Computed values

GaIr4La2P3 [P-4m2, #115] by r2SCAN => shear modulus 67.5 GPa, Young's modulus 180 GPa, Poisson ratio 0.33, density 11.6 g/cm³, hydrostatic bulk modulus 181 GPa, universal anisotropy index 0.64
Ir5Ca2Si4 [Fmmm, #69] by r2SCAN => states at Fermi level with spin-orbit coupling 0.40 per eV per atom, cohesive energy with spin-orbit coupling 5.81 eV/atom
Ni2AgGa2 [P4/mbm] by r2SCAN => states at the Fermi level per eV per atom of its element (Ni 3d) 0.66, states at the Fermi level per eV per atom of its element (Ag 4d) 0.058, states at the Fermi level per eV per atom of its element (Ga 4s) 0.031, states at the Fermi level per eV per atom of its element (Ga 4p) 0.29
La3O2F5 [Pnma] by r2SCAN with spin–orbit coupling => valence spin splitting 0.00 meV, valence spin splitting coefficient α 0.00 eV Å, conduction spin splitting 0.00 meV, conduction spin splitting coefficient α 0.00 eV Å
LaYPdAu [F-43m] by r2SCAN => colour CIELAB (L*) 69, colour CIELAB (a*) 0.00, colour CIELAB (b*) -7, colour CIELAB (C*) 7
AgCaSeF [P4/nmm, #129] by HSE06 => calculated least direct gap 2.05 eV, calculated band gap with spin-orbit coupling 1.96 eV
ZnRuNi2N [P4/mmm, #123] by r2SCAN => states at the Fermi level per eV per atom of its element (Ni 3d) 0.54, states at the Fermi level per eV per atom of its element (Ru 4d) 1.02, states at the Fermi level per eV per atom of its element (Zn 3d) 0.002, states at the Fermi level per eV per atom of its element (N 2p) 0.21
Cu3PtLa3 [Imm2, #44] by r2SCAN => resistivity times mean free path along worst axis 18.6 ×10⁻¹⁶ Ω m²